Calculated properties

MACE-MPA-0 (machine-learned potential) gives NiWTi2 [Fm-3m, #225] a lowest optical phonon at the zone centre (negative if imaginary) of 175.6 cm⁻¹.

PBEsol gives Cd3ZnTe4 [Amm2] (-3% uniaxial strain along [100]) a lowest optical phonon at the zone centre (negative if imaginary) of 25.85 cm⁻¹.

SevenNet-l3i5 (machine-learned potential) gives Mg4Al [Immm] a lowest optical phonon at the zone centre (negative if imaginary) of 80.53 cm⁻¹.

PBEsol gives Ag2CO3 [P21/m] (at 5 GPa) a lowest optical phonon at the zone centre (negative if imaginary) of 18.38 cm⁻¹.

PET-OMat-S (machine-learned potential) predicts that SrCa2LaRh [P4/mmm] has a lowest optical phonon at the zone centre (negative if imaginary) of 64.48 cm⁻¹.

Stillinger-Weber (force field) predicts that ordered Cd0.25Hg0.25Zn0.5Se [Cm, #8] (uniaxial [100] strain of +2%, laterally clamped) has a lowest optical phonon at the zone centre (negative if imaginary) of 60.10 cm⁻¹.

PBEsol predicts that Ta3Cr [P4/mmm] (-2% biaxial strain in the (100) plane) has a lowest optical phonon at the zone centre (negative if imaginary) of 98.19 cm⁻¹.

SevenNet-0 (machine-learned potential) gives Ba2V2Se2OF2 [I4/mmm] (+0.75% uniaxial strain along [100]) (remark: not the ground state) a lowest optical phonon at the zone centre (negative if imaginary) of -191.6 cm⁻¹.

PBEsol gives ordered Cs0.5Na0.5AgSe [P-3m1, #164] a lowest optical phonon at the zone centre (negative if imaginary) of 47.15 cm⁻¹.

r2SCAN gives In2MgGeO6 [R3, #146] a lowest optical phonon at the zone centre (negative if imaginary) of 143.4 cm⁻¹, a mean electronic relative permittivity of 3.967, a long-wavelength refractive index (mean over directions) of 1.992 and a birefringence (extraordinary less ordinary index) of -0.055.

PET-OMat-S+D3(BJ) (machine-learned potential) predicts that ordered Mg0.25Hg0.5Zn0.25Te [P3m1, #156] (same cell size and shape as CdHg2ZnTe4) has a lowest optical phonon at the zone centre (negative if imaginary) of 16.68 cm⁻¹.

optB88-vdW predicts that InAsSSe3 [P1] has a lowest optical phonon at the zone centre (negative if imaginary) of 41.69 cm⁻¹.

PET-OMat-S (machine-learned potential) predicts that Cu6S2Se [I4/mmm] has a lowest optical phonon at the zone centre (negative if imaginary) of -34.52 cm⁻¹.

r2SCAN+D3(BJ) predicts that Zr2HfSe3Te3 [P3m1, #156] has a lowest optical phonon at the zone centre (negative if imaginary) of 18.49 cm⁻¹.

r2SCAN gives ZnBa2H6 [P-3m1, #164] a lowest optical phonon at the zone centre (negative if imaginary) of 97.24 cm⁻¹, a mean electronic relative permittivity of 5.255, a long-wavelength refractive index (mean over directions) of 2.292 and a birefringence (extraordinary less ordinary index) of -0.081.

In the lab, unstrained Hf (P63/mmc) shows an electron–phonon coupling constant of 0.34 (by McMillan's formula). r2SCAN gives hcp Hf [P63/mmc] (-1% biaxial strain in the (10-10) plane) a lowest optical phonon at the zone centre (negative if imaginary) of 87.54 cm⁻¹, an electron-phonon coupling constant λ of 0.394 and an electrons' mean free path at 300 K of 5.455 nm.